Task: estimate the rev-vdW-DF2 result for the reaction CoCp(CO)2* → Co(cyclo[CCHCHCHCH])(CO)2* + H* on Si-terminated CoSi2(111) precovered with 2.7 N(CH3)2 per nm² (1.49 nm² cell) (remark: this method missed its lab check on clean surfaces' barriers).
Answer: transition-state energy relative to the adsorbed reactant 1.21 eV, apparent activation energy relative to the gas-phase reactant 0.00 eV and transition-state destabilisation relative to the clean surface, both energies referenced to the gas (positive = less stable) 0.53 eV

Task: estimate the optB88-vdW//rev-vdW-DF2 result for the reaction Ru(C2H5)Cp(CO)2* → Ru(C2H5)Cp(CO)* + CO* on Ru(10-15) precovered with 8.9 NH per nm² (1.69 nm² cell) (remark: the same calculation in rev-vdW-DF2 missed its lab check on clean surfaces' barriers).
Answer: transition-state energy relative to the adsorbed reactant 0.37 eV and apparent activation energy relative to the gas-phase reactant -1.18 eV

Task: estimate the optB88-vdW//rev-vdW-DF2 result for the reaction AlF2* → AlF* + F* on Al/Ru-terminated RuAl(110) (remark: the same calculation in rev-vdW-DF2 missed its lab check).
Answer: transition-state energy relative to the adsorbed reactant 0.46 eV

Q: What does optB88-vdW//rev-vdW-DF2 give for the surface reaction CH3OH(ads) → CH3(ads) + OH(ads) on CO-covered Rh(211) (9.4 CO per nm²) (1.07 nm² cell) (remark: the same calculation in rev-vdW-DF2 missed its lab check on clean surfaces' barriers)?
A: The transition-state energy relative to the adsorbed reactant is 2.01 eV, the apparent activation energy relative to the gas-phase reactant is 1.27 eV and the transition-state destabilisation relative to the clean surface, both energies referenced to the gas (positive = less stable) is 0.79 eV.

Task: estimate the rev-vdW-DF2 result for the reaction Al(CH3)3* → Al(CH3)2* + CH3* on Al/Sc-terminated Al3Sc(111) precovered with 2.5 acac per nm² (2.03 nm² cell, acac: acetylacetonate) (remark: this method missed its lab check on clean surfaces' barriers; the layer rearranges into a higher form than its reference, and a lower one may exist).
Answer: transition-state energy relative to the adsorbed reactant 0.60 eV, ETS − E(separately adsorbed products) 1.15 eV and apparent activation energy relative to the gas-phase reactant -0.29 eV

Q: What does r2SCAN+rVV10//rev-vdW-DF2 give for the reaction (CH3)3CNH2* → CH3C(CH2)(CH3)NH2* + H* on Mo(110) precovered with 1.7 PhEt per nm² (1.75 nm² cell, PhEt: ethylbenzene) (remark: the same calculation in rev-vdW-DF2 missed its lab check on clean surfaces' barriers; the layer rearranges into a higher form than its reference, and a lower one may exist; the search may have missed a lower arrangement of the layer)?
A: The transition-state energy relative to the adsorbed reactant is 0.85 eV.

Q: What does rev-vdW-DF2 give for the reaction Zr(N(CH3)2)3(Cp)* → Zr(N(CH3)2)2(Cp)* + N(CH3)2* on Al-terminated D023-ZrAl3(110) (remark: this method missed its lab check)?
A: The transition-state energy relative to the adsorbed reactant is 0.16 eV and the apparent activation energy relative to the gas-phase reactant is -1.47 eV.

Task: estimate the rev-vdW-DF2 result for *Ta(NH3)I → *Ta(NH2)(HI) on ε-TaN(10-11) (N-terminated) (remark: this method missed its lab check; the path's real top is probably higher; only an estimate, as no saddle converged).
Answer: transition-state energy relative to the adsorbed reactant 1.70 eV

Task: estimate the rev-vdW-DF2 result for the reaction CO* → C* + O* on Si-terminated NiSi2(111) precovered with 15.6 Si per nm² (1.15 nm² cell) (remark: this method missed its lab check on clean surfaces' barriers; the barrier may be too high, as the path starts above the reactants' lowest state; the surface itself rearranges).
Answer: transition-state energy relative to the adsorbed reactant 0.82 eV and apparent activation energy relative to the gas-phase reactant 0.72 eV

Q: What does RPBE//rev-vdW-DF2 give for the reaction HfH(NH2)CpCl* → Hf(NH2)CpCl* + H* on Hf/N-terminated HfN(100)?
A: The transition-state energy relative to the adsorbed reactant is 0.96 eV.

Q: What does r2SCAN+rVV10//rev-vdW-DF2 give for HCHO* → HCO* + H* on Ir(111) already carrying 7.8 × 10¹⁴ CO/cm² (1.03 nm² cell) (remark: the same calculation in rev-vdW-DF2 missed its lab check on clean surfaces' barriers; the layer rearranges into a higher form than its reference, and a lower one may exist; the saddle is mainly another motion than the bond's breaking)?
A: The transition-state energy relative to the adsorbed reactant is 0.15 eV and the ETS − E(separately adsorbed products) is 0.81 eV.

Task: estimate the optB88-vdW//rev-vdW-DF2 result for the reaction CoH(tmeda)Cl* → Co(tmeda)Cl* + H* on Co(0001) (tmeda: tetramethylethylenediamine) (remark: the same calculation in rev-vdW-DF2 missed its lab check; only an estimate, as no saddle converged).
Answer: transition-state energy relative to the adsorbed reactant 0.42 eV